{"compound": "rhombohedral TlAsF6", "space_group": "R-3", "system": "-3% biaxial strain in the (11-20) plane", "method": "DFT (r2SCAN)", "remark": "without LO-TO splitting", "top zone-centre optical mode [cm-1]": 673}
{"compound": "orthorhombic ordered Ga0.5Al0.5N", "space_group": "Pmmn", "system": "at 8 GPa", "method": "HSEsol", "calculated lowest direct band-gap energy E_dir [eV]": 4.006}
{"compound": "tetragonal ScMg6Y", "space_group": "P4/mmm", "method": "PET-MAD-S 1.6 (machine-learned potential)", "E_form [eV/atom]": 0.0}
{"compound": "orthorhombic MgSn3O4", "space_group": "Pmm2", "method": "DFT (LDA)", "remark": "doubtful: the gap is so narrow that the bands may be inverted", "hole effective mass (harmonic mean over directions) [m0]": 0.559}
{"compound": "orthorhombic AuAgIn3Sn", "space_group": "Pmm2", "method": "PET-MAD-S 1.6 (machine-learned potential)", "polycrystalline shear modulus in the Voigt-Reuss-Hill approximation [GPa]": 12.22, "VRH-averaged elastic modulus E [GPa]": 34.21, "VRH Poisson's ratio": 0.399, "polycrystalline longitudinal sound velocity [km/s]": 2.886, "v_t (polycrystal) [km/s]": 1.181, "Debye temperature Θ_D from the average sound velocity [K]": 137.5}
{"compound": "Cu7Si", "space_group": "Fm-3m", "system": "-1% uniaxial strain along [110]", "method": "DFT-PBEsol", "remark": "without LO-TO splitting", "top zone-centre optical mode [cm-1]": 295}
{"compound": "MnIr2", "space_group": "Cmmm", "method": "LDA (VWN)", "calculated bandgap energy [eV]": 0.0}
{"compound": "rhombohedral YSc5AlN7", "space_group": "R3m", "method": "DFT (r2SCAN)", "unit-cell parameter a [angstrom]": 3.184, "unit-cell edge length c [angstrom]": 54.47, "mass density [g/cm^3]": 4.570, "mean nearest-neighbour distance [angstrom]": 2.236, "shortest Al–X distance (X in the first shell) [angstrom]": 2.153, "d_max from Al to its first coordination shell [angstrom]": 2.154}